Computed values

isolated Bi adatom at a close-packed step edge of Cu(100); PBEsol; step attachment energy at the ascending step edge, relative to the terrace (negative if bound to the step) -0.370 eV
C (Fd-3m), interstitial C at the 30° Shockley partial, Burgers vector 1/6⟨112⟩, line along ⟨110⟩, glide plane (111), core structure: glide set, with its core atoms paired along the line, one defect per 10.1 Å of line; HSE06 on r2SCAN geometries (remark: the same calculation in r2SCAN missed its lab check in Si); binding energy to the dislocation (positive = attractive) at a Fermi level 0.07 eV above the VBM 4.39 eV; binding energy to the dislocation (positive = attractive) at a Fermi level 5.13 eV above the VBM 6.01 eV